DFT results

We ran revTPSS on α-VIr (Cmmm) (-1% uniaxial strain along [100]) and found that its mean Fermi speed is 2.850 10⁵ m/s.